DFT results

QSGW with the vertex gives TiGe2O6 [P42/mnm] a vertex-corrected QSGW band gap of 4.43 eV and a minimum vertical gap Eg,dir at the vertex-corrected QSGW level of 4.43 eV. QSGW with the vertex predicts that tetragonal BiGa2P [I-42d, tetragonal] has a vertex-corrected QSGW band gap of 0.47 eV and a minimum vertical gap Eg,dir at the vertex-corrected QSGW level of 0.47 eV. QSGW with the vertex predicts that arsenopyrite-type RuSbS has a vertex-corrected QSGW band gap of 1.30 eV and a minimum vertical gap Eg,dir at the vertex-corrected QSGW level of 1.42 eV. QSGW with the vertex gives orthorhombic MgSrBaSb2 [Cmc21, orthorhombic] a vertex-corrected QSGW band gap of 1.44 eV and a minimum vertical gap Eg,dir at the vertex-corrected QSGW level of 1.67 eV. QSGW with the vertex predicts that Na3LaO3 [Pm-3m] has a vertex-corrected QSGW band gap of 4.03 eV and a minimum vertical gap Eg,dir at the vertex-corrected QSGW level of 4.03 eV. QSGW with the vertex gives HfSnO4 [Cmmm] a vertex-corrected QSGW band gap of 5.37 eV and a minimum vertical gap Eg,dir at the vertex-corrected QSGW level of 5.37 eV.